In$_{4}$Te$_{5}$S (Cm, #8), neutral H$_{\mathrm{i}}$, 30-atom cell, from the pure elements by PBE+D3 (remark: doubtful: it includes the strain energy of another functional's geometry) => formation energy 0.2 eV
Sr$_{2}$TiNbO$_{6}$ (P4/mmm, #123) by GGA-PBEsol => lattice constant a 3.963 Å, lattice constant c 7.919 Å, density 5.502 g/cm³, mean distance to the nearest neighbour 2.123 Å, mean distance from Nb to its 6 nearest neighbours 1.985 Å
GeSiO$_{4}$ (Pmn2$_{1}$, #31), (100)-oriented surface, 7.0 Å film by GGA-PBE => electron affinity 5.8 eV
NbW2O8 (Amm2) by GGA-PBE => density 7.444 g/cm³, mean distance to the nearest neighbour 1.914 Å, lattice constant a 3.823 Å, lattice constant b 6.623 Å, lattice constant c 10.37 Å, mean distance from W to its 6 nearest neighbours 1.966 Å
SnSi$_{4}$Ge$_{5}$ (Cm, #8), neutral V$_{\mathrm{Ge}}$ (site 3 of 5), 30-atom cell, from the pure elements by rev-vdW-DF2 (remark: doubtful: it includes the strain energy of another functional's geometry) => formation energy 0.7 eV
SrPtZnGa (R3m), (11-20) surface, 10.9 Å film by revPBE => density of states within about 0.2 eV of the Fermi level 0.547 states/eV per atom
Sr$_{2}$RuPbO$_{6}$ (C2/m, #12) by GGA-PBE => volume 14 Å³ per atom
SnSiO4 (Cmmm), (010) surface, 6.5 Å film by HSE06@PBE => calculated smallest direct gap 3.227 eV
phase III KNO$_{3}$, (11$\bar{2}$0)-oriented surface, 11.0 Å film by GGA-PBE => electron affinity 3.1 eV
HfSnS2Se2 (P2/m) by PBE+D3(BJ) => lattice constant a 5.907 Å, lattice constant b 3.702 Å, lattice constant c 6.469 Å, density 6.097 g/cm³, mean distance to the nearest neighbour 2.606 Å, β of the conventional cell 91.75 °
Ge$_{3}$Sn$_{2}$SiN$_{8}$ (Pm, #6), neutral H$_{\mathrm{i}}$, 28-atom cell, from the pure elements by GGA-PBE (remark: doubtful: it includes the strain energy of another functional's geometry) => formation energy 0.8 eV
LiAlO$_{2}$ (P4$_{1}$2$_{1}$2, #92), (001)-oriented surface, 9.4 Å film by PET-MAD-S 1.6+D3(BJ) (machine-learned potential) => surface energy 2.0 J/m²